When Sc2HfCu (P4/mmm) is calculated with hybrid DFT (HSE06), the computed band-gap energy is 0.0 eV.
We ran DFT-PBEsol on RuZnGa2 (P4/mmm, #123) and found that its min. optical phonon freq. at Γ (imag. as negative) is 68.85 cm^-1.